Compound	Space group	System	Theory	Result	expt.
Li<sub>2</sub>NaBi	Fm-3m	on the lattice of Li2AgBi	PBEsol	theoretical band-gap energy 0.42 eV	-
CrOF	-	sheet	PBEsol	m<sub>h</sub>* (harmonic average over directions) 0.647 mₑ; maximum spin magnetic moment on a single atom 2.385 μB	-
SnSi<sub>3</sub>C<sub>2</sub>Ge<sub>2</sub>	Cm	-0.5% biaxial strain in the (001) plane	LAK	theoretical band-gap energy 0.22 eV	-
Al3Sn	P63/mmc	on the lattice of Ti3Sn	PBE	mean density of states in a window of roughly ±0.2 eV centred on E<sub>F</sub> 0.441 states/eV per atom	-
zinc germanium nitride	R3m	-	PBEsol	length of lattice vector a 3.181 Å; length of lattice vector c 15.75 Å; density ρ 5.992 g cm⁻³; mean NN distance 1.873 Å	-
SbGaN2	P-4m2	-	SevenNet-l3i5 (machine-learned potential)	lowest optical-branch frequency at the BZ center (negative for an imaginary mode) 125.3 cm^-1	-
wurtzite SiGe	P63mc	-	GFN1-xTB (tight binding)	arithmetic mean of the Voigt and Reuss shear moduli 38.04 GPa; Hill Young's modulus E<sub>H</sub> 97.74 GPa; structural energy difference relative to the P3m1 form 7.44 meV per atom	-
BiTe	R-3m	+2.25% biaxial strain in the (0001) plane, other dimensions held	PBEsol	mean density of states in a window of roughly ±0.2 eV centred on E<sub>F</sub> 0.657 states/eV per atom; mean biaxial stress (tension positive) 2.859 GPa	-
LiBiSCl<sub>2</sub>	Cmcm	-	PBE+D3(BJ)	lowest optical-branch frequency at the BZ center (negative for an imaginary mode) 39.51 cm^-1	-
Hg<sub>2</sub>AsF	P-6m2	+1.5% biaxial strain in the (0001) plane	PBE	cell volume per atom 25.2 Å3/atom	-
delta-titanium mononitride	-	-	r2SCAN	bulk modulus B<sub>0</sub> 297 GPa	bulk modulus 292 GPa
PbSiS4	#82	on the lattice of GeSiS4	PBEsol	mean NN distance 2.178 Å; average of the 4 shortest interatomic distances from the Pb site 2.514 Å	-
GeSSe	-	sheet	RPBE+D3	theoretical band-gap energy 0.19 eV	-
InGaSSe	P3m1	+1.5% biaxial strain in the (0001) plane	PBE+D3(BJ)	electron effective mass 0.10 mₑ	-
rock salt lithium chloride	-	-	PBE0	theoretical band-gap energy 8.72 eV	band gap 9.4 eV (NaCl structure)
NbW<sub>2</sub>MoS<sub>8</sub>	Pmm2	+3% biaxial strain in the (010) plane	LDA	cell volume per atom 18.0 Å3/atom	-